DFT results

## 4H polytype of SiC (P6₃mc) with zinc substituted for 6.25% of its silicon atoms (3.0×10²¹ dopants per cm³), periodically repeated neutral dopants, h site coordinated by 4 C, r2SCAN lattice constants of the pristine host, site symmetry 3m, no SOC
TASK on r2SCAN geometries results
remark: not checked against measurements; another form is close in energy, and other methods may prefer it; its carriers are neither clearly free nor bound
magnetic moment per dopant atom: 0.40 μ_B
atom-resolved magnetic moment M(Zn): 0.05 μ_B
magnetization on the sites adjacent to Zn: 0.20 μ_B

## GaP (F-43m) with Ge on 6.25% of the Ga sites (1.5×10²¹ cm⁻³), periodic array of neutral dopants, at the undoped r2SCAN lattice, no spin-orbit coupling
LAK on r2SCAN geometries results
remark: not checked against measurements; its carriers are neither clearly free nor bound
magnetic moment per dopant atom: 0.61 μ_B
atom-resolved magnetic moment M(Ge): 0.12 μ_B
magnetization on the sites adjacent to Ge: 0.16 μ_B